TiI4 on an amorphous SiO2 film surface with [OH] = 4.1 nm⁻², not dissociated, surface concentration 0.69E14 cm-2 by rev-vdW-DF2//r²SCAN+rVV10 (remark: the same calculation in r2SCAN+rVV10 missed its lab check; one small patch, and a learned potential made the glass; the surface is metastable, as it has a lower form) → adsorption energy, negative when adsorption is favourable -0.60 eV